DFT results

compound	space group	case	functional	remark	result
PdSi	No. 62	slip on (010) with slip vector [001], glide-plane interlayer distance 1.72 Å, b the shortest and c the longest cell axis	PBEsol on r²SCAN geometries	not checked against measurements	unstable stacking fault energy (relaxed only along the normal) 1360 mJ/m²
an O vacancy near the interface of Al2O3 on GaN(0001)	-	2.9 Å into the amorphous Al2O3 from interface 2, the N face, (000-1), of GaN against Al2O3, at a site bonded to 3 Al	HISS	one site in one model; includes a wider rearrangement of the stack; a lower structure may be missing; the same calculation in HSE06 missed its lab check	effective correlation energy U (charge +1) -0.66 eV
gas-phase negative ion formation via e⁻ + RhI$_{2}$ → RhI + I⁻	-	-	ωB97M-V//ωB97X-D3(BJ)	not checked against measurements; a ground state's spin is unsure	thermochemical threshold energy at 0 K -1.18 eV
polar orthorhombic (Pca21) Hf$_{0.5}$Zr$_{0.5}$O$_{2}$ with Ba on 6.25% of the cation sites and compensating vacancies on 3.12% of the O sites	-	(111) film, +2% epitaxial strain, one Hf$_{15}$Zr$_{15}$Ba$_{2}$O$_{62}$ SQS supercell	r²SCAN+rVV10	the polar phase is strongly distorted	effective coordination number of Ba 7.4; mean bond length of Ba 2.645 Å; effective coordination number of Hf 6.5; mean bond length of Hf 2.128 Å; effective coordination number of Zr 6.4; mean bond length of Zr 2.146 Å
gas-phase dissociation TaEtCl2 → TaCl2 + C2H5	-	-	PBE0-D3(BJ)//ωB97X-D3(BJ)	not checked against measurements; a ground state's spin is unsure	bond dissociation energy at 0 K 2.82 eV
the gas-phase reaction CH2CHCHCCH2 → CH2CHCHCCH + H	-	-	ωB97M-V//PBE0-D3(BJ)	-	reaction enthalpy at 298 K 352.6 kJ/mol
MoSi2	I4/mmm	C11b structure, in biaxial tension in (100), equal strains in the plane, free along its normal	r2SCAN	past the first instability in r2SCAN	in-plane normal stress (along [010], at the highest stress, positive in tension) 32.0 GPa; in-plane normal stress (perpendicular to [010] in the plane, at the highest stress, positive in tension) 31.7 GPa; shortest Mo-Si distance (among the unstrained crystal's neighbours, at the highest stress) 2.71 Å; longest Mo-Si distance (among the unstrained crystal's neighbours, at the highest stress) 3.02 Å; shortest Si-Si distance (among the unstrained crystal's neighbours, at the highest stress) 2.72 Å; longest Si-Si distance (among the unstrained crystal's neighbours, at the highest stress) 2.87 Å
an antiparallel bilayer of SnS2 in AbC CbA stacking	-	under a vertical pressure of 1 GPa, sites lettered from the bottom, anions in capitals	optB86b-vdW	not checked against measurements; sensitive to the choice of valence shells	energy (enthalpy) relative to AbC AcB stacking 136.25 meV per unit cell; interlayer spacing between the facing atomic planes 3.515 Å
asymmetric coincidence-site-lattice GB in bcc Mo, Σ = 75, 52.2°, (3 -4 0)/(2 -11 10), with C interstitial	-	site ranked 3 of 140 by stability with a machine-learned interatomic potential (1 = most stable), 0.67 solute atoms/nm²	r2SCAN	-	shortest C-Mo distance 2.09 Å; Bader charge of the C solute -1.56 e; Voronoi volume of the C solute 10.0 Å³
Se adatom on free-standing monolayer 2H-MoTe$_{2}$	-	-	HSE06	not checked against measurements	binding energy of the free neutral atom to the sheet (positive if bound) 1.45 eV
α-cristobalite SiO$_{2}$(101) with single silanols (one OH per surface Si) at 4.9 per nm²	-	reaction O-SiMe3* + MoO2Cl2 → O-MoO2Cl* + SiMe3Cl (inhibitor's displacement; following O-H* + SiMe3(NMe2) → O-SiMe3* + HNMe2; the grafted Si is bonded to one O of the surface), surface cell area 1.63 nm²	r²SCAN+rVV10	-	Bader charge of the reacting O atom at the transition state -1.49 e; Bader charge of the reacting Si atom at the transition state 2.82 e; Bader charge of the reacting Mo atom at the transition state 2.61 e; Bader charge of the reacting Cl atom at the transition state -0.65 e
the gas-phase reaction SnCl(OiPr)3 → SnCl(OiPr)2 + OiPr	-	-	ωB97M-V//PBE0-D3(BJ)	not checked against measurements	bond dissociation enthalpy at 298 K 320.2 kJ/mol; Gibbs energy of reaction at 298 K and 1 bar 257 kJ/mol; Gibbs energy of reaction at 500 K and 1 bar 212 kJ/mol; Gibbs energy of reaction at 700 K and 1 bar 167 kJ/mol